Crystal & Case & Method & Remark & Result \\
\hline
Te_i (intralayer) in free-standing monolayer 2H-WTe2 & - & r2SCAN+rVV10 with spin–orbit coupling & an unsure charge correction; such values missed their lab check & (-/2-) defect level above the top of the valence band 1.43 eV; (-/2-) defect level below the bottom of the conduction band -0.57 eV; Fermi-level position of the -1/-2 charge-state transition, with the vacuum level as zero -3.16 eV \\
the gas-phase dissociation ZnCl2(PMe3) → ZnCl(PMe3) + Cl & - & B2GP-PLYP-D3(BJ)//ωB97X-D3(BJ) & not checked against measurements & BDE at 0 K 4.64 eV \\
beta-gallium(III) oxide & substitutional C on the O site (C_O), charge +3, spin 1/2, on the O site with 3 Ga at a mean 1.91 Å, about C1 symmetry, nucleus: Ga with 5 O at 1.90 to 2.01 Å, 3.41 Å from the atom with the most spin & PBEsol on HSE06 geometries & this charge is never the stable one & nuclear quadrupole coupling constant (NQCC) of gallium-69 29.6 MHz; atomic spin population (Voronoi partitioning) 0.008 electrons \\
benzene adsorbed on bare Ru(0001) & adsorbed as the whole molecule, 0.99 per square nanometre & rev-vdW-DF2 & - & minimum C-Ru distance between adsorbate C and surface Ru 2.15 angstrom \\
gas-phase dissociation NbEtF4 → NbF4 + C2H5 & - & PBE0-D3(BJ)//ωB97X-D3(BJ) & not checked against measurements & BDE at 0 K 2.14 eV \\
methyl-functionalized amorphous SiO2 (model of SiOCH) with 2.8 Si-CH3/nm² and 1.4 OH/nm² & reaction OH* + CF3COOH → O2CCF3* + H2O, at a gas pressure of 10 Pa, in a 1.45 nm² simulation cell & transition-state theory on ωB97M-V//r2SCAN+rVV10 & not checked against measurements; one patch of a glass that a learned potential made; the slab may have a lower form & Arrhenius desorption energy E_des of the gaseous product, T = 250 °C 0.26 eV; log10(k_des/s⁻¹) of the gaseous product at 250 °C 12.3 \\
FeCl2 surface with (10-14) orientation & reaction Fe* + 2 Cl* + Hacac(g) → Fe vacancy + FeCl(acac)(g) + HCl(g) at a top Fe atom (originally bonded to 5 Cl), 1.50 nm² slab cell & HSE06-D3(BJ)//r2SCAN+rVV10 & r2SCAN+rVV10 missed its lab check on which materials etch; includes a rearrangement of the surface; the vacancy's form may be peculiar to r2SCAN+rVV10 & overall reaction energy, normalized per atom removed 3.26 eV \\
vacuum-separated HfO2 (110) slab containing 7 cation planes and constructed from the non-centrosymmetric orthorhombic structure (space group Pca2_1) & bulk polarization along c, pristine surfaces & r2SCAN+rVV10 & not checked against measurements & d_1,2 (cation layers numbered from the higher-E_vac surface) 1.816 angstrom; d_2,3 (cation layers numbered from the higher-E_vac surface) 1.665 angstrom; d_3,4 (cation layers numbered from the higher-E_vac surface) 2.033 angstrom; d_4,5 (cation layers numbered from the higher-E_vac surface) 1.527 angstrom; d_5,6 (cation layers numbered from the higher-E_vac surface) 2.189 angstrom; d_6,7 (cation layers numbered from the higher-E_vac surface) 1.307 angstrom \\